DFT results

According to LAK, SnV (No. 198) has a calculated energy gap of 0.00 eV.